Computed values

According to rev-vdW-DF2//r2SCAN+rVV10, the initially bare NiSi(010) surface (Pnma, shortest axis b) at an adsorbed N coverage of 7.1 nm⁻² (1.13 nm² supercell) (remark: a rebuilt layer, which a real surface needn't reach; the starting surface has a lower form) has a vacuum level relative to the Fermi level of 4.92 eV and a Φ(modified) − Φ(unmodified) of 0.05 eV.

At the rev-vdW-DF2 level, BOC(CH<sub>3</sub>)(CHC(CH<sub>3</sub>)(O))* on Mo(111) shows a shortest interfacial B–Mo bond, adsorbate B to surface Mo of 2.27 angstrom, a shortest interfacial O–Mo bond, adsorbate O to surface Mo of 2.03 angstrom, a shortest interfacial C–Mo bond, adsorbate C to surface Mo of 2.24 angstrom, a d(B–O) in the adsorbate of 1.43 angstrom, a longest O-C bond length in the adsorbate of 1.48 angstrom and a longest carbon-carbon bond length in the adsorbate of 1.52 angstrom.

At the rev-vdW-DF2//r2SCAN+rVV10 level, the reaction Zr(NMe2)* + F* + HNMe2(g) → Zr(NMe2)2* + HF(g) at a top Zr atom (originally bonded to 6 F) on (-111) crystal plane of beta-phase ZrF<sub>4</sub>, as a surface (1.80 nm² supercell) (remark: not checked against measurements; a state may be metastable) shows a reaction energy of the ligand's uptake of 1.24 eV.

According to PBEsol on HSE06 geometries, Ga at a substitutional site next to Se at a substitutional site in silicon (charge 0, spin 1/2, about C3v symmetry, nucleus: Si with 4 Si at 2.35 to 2.36 Å, 3.72 Å from the atom with the most spin, mean of 6 alike) (remark: probably depends on the cell's size) has a spin-up minus spin-down electron count in the atom's Voronoi cell of 0.013 electrons.

According to r2SCAN+rVV10, the reaction H2O → OH* + H* (dissociative adsorption) on GaN(10-10) surface without adsorbates (0.99 nm² supercell) has a r(H-N), bond formed, in the product geometry of 1.03 angstrom and a r(O-Ga), bond formed, in the product geometry of 1.84 angstrom.

At the HSE06 on r2SCAN geometries level, an O atom (bonded to 2 In and 1 Ga; 3.50 Å from the defect) at an O vacancy holding one H (charge +1; as H on metal; the missing O was bonded to 1 In, 1 Ga and 2 Zn; nearest metals Ga at 1.8 Å, Zn at 2.2 Å, In at 2.5 Å, Zn at 2.9 Å and Ga at 3.2 Å) in amorphous 1:1:2 indium-gallium-zinc oxide (remark: such values missed their lab check; a learned potential made the glass) shows a nuclear quadrupole coupling constant C_Q of ¹⁷O of 3.80 MHz.

At the optB86b-vdW on r2SCAN geometries level, Ni diffusion via vacancies in rhodium silicide [Pnma, No. 62] (replacing rhodium, paired with a rhodium vacancy, b the shortest and c the longest axis) (remark: not checked against measurements) shows an impurity–vacancy binding energy (positive if attractive) of 0.16 eV.

At the RPBE level, rhodium aluminide [Pm-3m, No. 221] (under (110)[001] shear, all other stress components relaxed) shows a true shear stress at a shear strain of 1.4% of 1.46 GPa, a true shear stress at a shear strain of 3.5% of 3.60 GPa, a true shear stress at a shear strain of 7% of 6.86 GPa, a true shear stress at a shear strain of 10.5% of 9.63 GPa, a true shear stress at a shear strain of 14% of 11.8 GPa and a true shear stress at a shear strain of 17.5% of 13.2 GPa.

At the DD-r2SCAN level, a C substitutional on O next to a Sn substitutional on Hf in baddeleyite-type hafnium oxide (O site type: 3 × Hf at mean 2.08 Å, spin polarization 2 μB at q = 0 and 1 μB at q = -1, metastable minimum used for q = -1) (remark: one charge is never the lowest (negative U); the spin is unsure; the host also self-traps holes; such values missed their lab check) shows a vertical transition energy for radiative hole capture, initial charge state -1 of 2.60 eV and an E<sub>abs</sub> for hole photoemission to the valence band from q = 0 (vertical) of 4.78 eV.

According to HSE06 on r2SCAN geometries, the Sb vacancy at the Sb-core 30° Shockley partial in aluminum antimonide [F-43m, No. 216] (Burgers vector 1/6⟨112⟩, line along ⟨110⟩, glide plane (111), core structure: glide set, with its core atoms paired along the line, one defect per 17.5 Å of line) (remark: the same calculation in r2SCAN missed its lab check in Si; includes the potential of a charged line, which depends on the cell) has an E<sub>b</sub> to the dislocation (q = -1, E<sub>b</sub> > 0 attractive) of 1.78 eV and an E<sub>b</sub> to the dislocation (q = +1, E<sub>b</sub> > 0 attractive) of 1.16 eV.

According to PBEsol ΔSCF on r2SCAN+rVV10 geometries, a C atom (bonded to H and C, and to Ti of the surface; one of 2 alike) of intact adsorbed C2H2 on clean (100)-oriented TiN surface (adsorbate coverage of 0.86 per nm²) (remark: not checked against measurements) has a vacuum-referenced C 1s binding-energy shift ΔE<sub>b</sub> (adsorbate-free work function φ added) from C attached to H and C in gaseous C<sub>2</sub>H<sub>2</sub> of -6.08 eV.

At the ωB97M-V/SMD//B3LYP-D4 level, the aqueous reaction between the HF<sub>2</sub>⁻ anion and Si(SiH<sub>3</sub>)<sub>3</sub>-H (a cluster analogue of silicon) that breaks the Si–H bond (1 extra explicit H2O, 1 M etchant, associative mechanism) (remark: this method missed its lab check; no saddle was found, so a constrained structure stands in for it; with so few waters the separated reactants lie too high, so the etchant seems too reactive) shows an electronic energy change from the separated reactants to the second transition state, in which the Si–H bond is cleaved and H is transferred of 47.6 kJ/mol.

At the r²SCAN level, a Zn atom (bonded to 4 O; 2.99 Å from the defect) at an O vacancy (charge +2; the missing O was bonded to 2 Ga and 1 Zn; nearest metals Zn at 1.8 Å, Ga at 2.1 Å, Ga at 2.6 Å, Zn at 3.0 Å and Ga at 3.3 Å) in amorphous Ga-Zn oxide (Ga:Zn = 2:1) (remark: such values missed their lab check; a learned potential made the glass; the sign means little, as η is near 1) shows a ⁶⁷Zn quadrupole coupling constant (C_Q) of 20.2 MHz and an EFG asymmetry parameter η of 0.98.

According to r2SCAN-D4/SMD//B3LYP-D4, aqueous HCl etching of the Hf–O bond of Hf(OH)<sub>3</sub>-OZr(OH)<sub>3</sub> (cluster model of doped/mixed HfO<sub>2</sub>) (via initial addition of the incoming ligand to the metal, 1 M etchant as a preformed complex, 3 added explicit waters) (remark: this method missed its lab check; the metal has fewer neighbors than in many solids, so may react far more easily than its film; the metal may hold too few waters; ωB97M-V's barriers on metals are below measured ones; forms with a further bridge, which can be much lower, were left out) has an overall free-energy barrier ΔG‡ (25 °C, largest climb from the reactants or any earlier minimum) of 51.2 kJ/mol and a base-10 logarithm of the per-bond Eyring rate in s⁻¹ at 25 °C and a pre-associated etchant concentration of 1 mol L⁻¹ of 3.8.

At the LAK on r2SCAN geometries level, a Ga atom (bonded to 4 O; 3.43 Å from the defect) at interstitial H (charge +1; as a hydroxyl; nearest metals Ga at 2.3 Å, Zn at 2.4 Å, Zn at 2.8 Å, Ga at 3.0 Å and Ga at 3.3 Å) in amorphous gallium zinc oxide with an atomic Ga:Zn ratio of 5:1 (remark: such values missed their lab check; a learned potential made the glass) shows a ⁷¹Ga quadrupole coupling constant (C_Q) of 24.0 MHz.

According to TASK, an O vacancy with 2 La in place of 2 Hf beside it near the interface of orthorhombic HfO2(100) on amorphous SiO2 (0.7 Å into the orthorhombic HfO2 from interface 1) (remark: one site in one model; a metastable level in HSE06; includes a wider rearrangement of the stack; the same calculation in HSE06 missed its lab check) has a thermodynamic transition level (0/-1) with respect to the valence band maximum of orthorhombic HfO<sub>2</sub> of 5.30 eV and a thermodynamic transition level (-1/-2) with respect to the valence band maximum of orthorhombic HfO<sub>2</sub> of 4.46 eV.